We ran r²SCAN on a neutral W-on-Ta antisite in TaWGeSi$_3$ in P4mm, No. 99 (24-atom cell) and found that its mean outward shift of the defect site's first shell of neighbours is -0.020 Å and its largest shift of a host atom is 0.029 Å.